DFT results

We ran CCSD(T)//PBE0-D3(BJ) on the gas-phase reaction Rh(MeCp)(chd) → Rh(cyclo[CH2CHCHCHCHCH]) + cyclo[C(CH3)CHCH2CHCH] (chd: 1,3-cyclohexadiene) (remark: not checked against measurements; a ground state's spin is unsure) and found that its molar reaction enthalpy at 298 K is 366.2 kJ mol⁻¹.

We ran ωB97X-D3(BJ) on the transition state for Si(CH3)3(OCH3) + cyclo[OSiH2OSiH2] → Si(CH3)3(OSiH2OSiH2OCH3) in the gas phase (singlet path; second reactant: a molecular model of a siloxane ring of two Si; surface modeled: silica) and found that its magnitude of the imaginary vibrational frequency is 92 cm⁻¹ and its sum of Hirshfeld charges on the atoms of the first reactant is 0.12 e.

When the reaction Si-Si + H2 → Si-H + H-Si of one molecule with one Si-Si bond in amorphous H12Si108 (a-Si:H, 10 at.% H) (at one 2.34 Å bond picked for a low transition state, with the attacked Si bonded to 4 Si, and the leaving Si to 4 Si at angles of 93°, 104° and 139° to the bond) is calculated with r²SCAN on r²SCAN+rVV10 geometries (remark: the same calculation in r2SCAN+rVV10 missed its lab check on reaction energies; a learned potential made the glass; some cells of the glass have a lower form), the energy of the product minus that of the free molecule plus the empty glass is 0.26 eV.

When one Ir atom on free-standing graphene with a four-atom hole (one C and its three neighbours) whose 6 rim atoms each carry one H is calculated with RPBE on r²SCAN+rVV10 geometries (remark: not checked against measurements; a trap on the path costs more to leave; leaving the opening costs more), the trans-sheet penetration energy barrier measured from the as-landed position is 1.37 eV.

When the first intermediate in the aqueous cleavage of the Ge-H bond of Ge(GeH3)(OH)2-H (a cluster model of germanium) by F⁻ (3 further explicit waters, etchant at 1 mol/L, associative path; at this point: adduct) is calculated with ωB97M-V/SMD//B3LYP-D4, the WBI of the Ge–H bond to the leaving group is 0.89, the central Ge atomic charge (IAO) is 1.06 e, the net atomic charge of the leaving H from IAO population analysis is -0.13 e and the new-bond Ge–F Wiberg index is 0.29.

We ran rev-vdW-DF2 on r²SCAN+rVV10 geometries on one copper atom on free-standing monolayer 1H-WSe2 with oxygen in place of one selenium of the upper face (remark: not checked against measurements) and found that its ΔE‡ for downward passage through the sheet, relative to the landing site on the upper face is 2.63 eV and its energy barrier for penetration through the sheet from below, measured from the landing site is 2.60 eV.

We ran HSE06 hybrid DFT on interstitial H near the interface of amorphous HfO2 on amorphous InGaZn4O7 (3.9 Å into the amorphous InGaZn4O7 from interface 2, bonded to 1 O at charge +1, bonded to 2 Zn at charge -1, Fermi level at the VBM of amorphous InGaZn4O7, against H2 molecules) (remark: one site in one model; not checked against measurements) and found that its E_f (q = +1) is -3.25 eV and its E_f (q = -1) is 3.84 eV.

When a substitutional Sn impurity at the Sb site in gallium antimonide (with the pure elements as reservoirs) is calculated with HSE06 hybrid DFT (remark: an unsure finite-size correction; not checked against measurements), the defect formation energy with EF halfway between the VBM and CBM is 0.63 eV, the energetically most favorable charge state, Fermi level halfway between VBM and CBM is -1 e, the formation energy E_f of the defect with charge 0 for a Fermi level at the top of the valence band is 0.96 eV and the formation energy E_f of the defect with charge -1 for a Fermi level at the top of the valence band is 1.07 eV.

We ran HSE06-D3(BJ)//r²SCAN+rVV10 on the reaction OH* + EtSH → SEt* + H2O (surface group's replacement) on hydroxylated beta-Ga2O3 (010) surface with 5.8 terminal and 5.8 bridging OH groups per square nanometre (1.37 nm² cell) (remark: not checked against measurements) and found that its adsorption energy prior to reaction, negative for binding is -0.75 eV, its E(separated products) − E(separated reactants) is -0.34 eV, its reaction energy from separated reactants to separated products, best site found is -0.44 eV, its ΔE_rxn from the separated reactants to the adsorbed products, prior to desorption is -0.84 eV and its product desorption energy is 0.50 eV.

When the conversion of surface-bound CO to surface C and surface O on ruthenium (10-15) already carrying 8.9 CO per square nanometre (1.35 nm² cell) is calculated with RPBE//rev-vdW-DF2 (remark: the layer rearranges into a higher form than its reference, and a lower one may exist; the search may have missed a lower arrangement of the layer; any barrier to entering the layer is left out), the apparent activation energy relative to the gas-phase reactant is 0.60 eV.

We ran HSE06 on r²SCAN geometries on Be_i in a-SiCN:H ([H] = 39 at.%) (Fermi level at mid-gap) (remark: not checked against measurements; the glass is a bond-switching model; no lower charge was tried) and found that its lowest-energy charge state is 0.00 e.

When orthorhombic ScPdSi (space group Pnma) (r2SCAN structure, axes b < a < c) is calculated with LAK, the areal ballistic conductance for transport normal to the (111) plane is 0.507 ×10¹⁵ S/m².